(100) Pb$_3$S$_3$Se$_2$Sn$_2$ surface [I4mm], 8.4 Å film by HSE -> surface energy per unit area 0.1 J/m2
(010) AlAs$_2$In$_2$Sb surface [Cm], 6.5 Å film by GGA-PBEsol -> surface energy per unit area 0.6 J/m2
(100) BeHg$_3$Te$_4$ surface [I$\bar{4}$2m], 6.3 Å film by r²SCAN -> surface energy per unit area 0.4 J/m2
(11$\bar{2}$0) AlN$_4$NbW$_2$ surface [P3m1], 6.0 Å film by r²SCAN+SOC (remark: doubtful: it includes the strain energy of another functional's geometry) -> surface energy per unit area 1.4 J/m2
Pd2AuCuSn4 [P-3m1], (10-10) surface, 10.7 Å film by HSE (remark: doubtful: it includes the strain energy of another functional's geometry) -> surface energy per unit area 0.9 J/m2
(100) ordered K$_{0.6}$Na$_{0.4}$I surface [Immm], 9.5 Å film by GGA-PBEsol -> surface energy per unit area 0.2 J/m2
(11$\bar{2}$0) Al$_3$As$_5$BIn surface [R3m], 7.9 Å film by GGA-PBEsol -> surface energy per unit area 0.5 J/m2
(100) FeSiY surface [P4/nmm], 6.0 Å film by BEEF-vdW (remark: doubtful: it includes the strain energy of another functional's geometry) -> surface energy per unit area 1.8 J/m2
MgPbF6 [R-3], (11-20) surface, 5.3 Å film by PET-OMat-S (machine-learned potential) -> surface energy per unit area 0.6 J/m2
(010) Al$_4$CaNi$_2$Sc surface [Amm2], 6.0 Å film by GGA-PBEsol -> surface energy per unit area 1.6 J/m2
(010) NbO$_8$TiW$_2$ surface [Imm2], 6.9 Å film by MACE-MPA-0 (machine-learned potential) -> surface energy per unit area 0.7 J/m2
Sc4Pd2AuIn [R-3m], (11-20) surface, 9.5 Å film by MACE-MPA-0 (machine-learned potential) -> surface energy per unit area 0.9 J/m2
La2Rh2Pd [P4/mbm], (101) surface, 6.9 Å film by r²SCAN -> surface energy per unit area 1.0 J/m2
(11$\bar{2}$0) CoFe$_7$ surface [P$\bar{6}$m2], 6.1 Å film by GGA-PBEsol (remark: doubtful) -> surface energy per unit area 3.4 J/m2
(11$\bar{2}$0) AlCdSSb surface [R3m], 8.5 Å film by HISS (remark: doubtful: it includes the strain energy of another functional's geometry) -> surface energy per unit area 0.5 J/m2
Cr2InCl6 [P-31m], (11-20) surface, 12.4 Å film by LDA (remark: doubtful: it includes the strain energy of another functional's geometry) -> surface energy per unit area 0.3 J/m2
SrPd2Sb [Pnma], (100) surface, 7.8 Å film by HISS+SOC (remark: doubtful: it includes the strain energy of another functional's geometry) -> surface energy per unit area 1.0 J/m2
(001) GaMnSn surface [I4/mmm], 18.3 Å film by PET-OMat-S (machine-learned potential) -> surface energy per unit area 0.6 J/m2
(110) Mo$_8$TaW$_2$ surface [C2/m], 12.4 Å film by EAM (force field) -> surface energy per unit area 2.7 J/m2
(11$\bar{2}$0) Mo$_3$Nb$_4$V$_2$ surface [P$\bar{3}$m1], 6.7 Å film by vdW-DF-cx (remark: doubtful: it includes the strain energy of another functional's geometry) -> surface energy per unit area 3.0 J/m2
(100) In$_5$Pt surface [I4/mcm], 3.5 Å film by r²SCAN -> surface energy per unit area 0.6 J/m2
(11$\bar{2}$0) CSnV$_2$ MAX phase surface, 4.6 Å film by r²SCAN+D3(BJ)-ATM+SOC (remark: doubtful: it includes the strain energy of another functional's geometry) -> surface energy per unit area 2.3 J/m2
(010) Ag$_3$Al$_2$Au$_8$ surface [Cmmm], 22.4 Å film by LDA (remark: doubtful: it includes the strain energy of another functional's geometry) -> surface energy per unit area 1.5 J/m2
YAu2Al2 [I4/mmm], (100) surface, 10.2 Å film by HSE (remark: doubtful: it includes the strain energy of another functional's geometry) -> surface energy per unit area 1.4 J/m2